Simulation summary

triclinic C₂₀H₂₄N₄O₈ in P1̄, triclinic by r²SCAN+rVV10 => effective mass of electrons 14.00 m_0
monoclinic Ac1 Cl1 Cr1 O4 in C2/m, monoclinic by r²SCAN => effective mass of electrons 5.70 m_0
rhombohedral Ca1 O6 S2 in R3, rhombohedral by r²SCAN+rVV10 => effective mass of electrons 0.98 m_0
triclinic C₂₀H₅F₅ in P1̄, triclinic by r²SCAN+rVV10 => effective mass of electrons 11.00 m_0
orthorhombic KNbV₂O₈ (potassium niobium vanadium oxide) in Pnma, orthorhombic by r²SCAN => effective mass of electrons 3.00 m_0
tetragonal As5 H1 Sr8 in I4̄, tetragonal by r²SCAN+rVV10 => effective mass of electrons 1.90 m_0
rhombohedral F6 Mg1 Te1 in R3̄, rhombohedral by r²SCAN => effective mass of electrons 1.50 m_0
monoclinic Rb₂KMoO₄ (rubidium potassium molybdenum oxide) in C2, monoclinic by r²SCAN+U => effective mass of electrons 0.91 m_0
monoclinic B4 Li1 O10 Sc1 Sr2 in P2₁/c, monoclinic by r²SCAN => effective mass of electrons 8.40 m_0
monoclinic STO in P2₁/m, monoclinic by r²SCAN => effective mass of electrons 7.30 m_0 [observed: SrTiO3 (Pm-3m): electron mass = 1.3 m_e (density-of-states, degenerate n-type, Schottky barrier tunnelling)]
monoclinic C₁₂H₂₁NO₃S in P2₁, monoclinic by r²SCAN+rVV10 => effective mass of electrons 8.40 m_0
monoclinic Ca₅CdO₆ (calcium cadmium oxide) in C2/m, monoclinic by r²SCAN => effective mass of electrons 0.44 m_0
monoclinic CsCaMnBr₅ (cesium calcium manganese bromide) in C2/c, monoclinic by r²SCAN+U+rVV10 => effective mass of electrons 2.10 m_0
monoclinic CuTcCl₆ (copper technetium chloride) in C2/m, monoclinic by r²SCAN+rVV10 => effective mass of electrons 3.10 m_0
monoclinic C₃H₅F₅O₂S in P2₁/c, monoclinic by r²SCAN+rVV10 => effective mass of electrons 3.40 m_0
trigonal Cr1 Cs2 N5 O15 in P3₂21, trigonal by r²SCAN+U => effective mass of electrons 14.00 m_0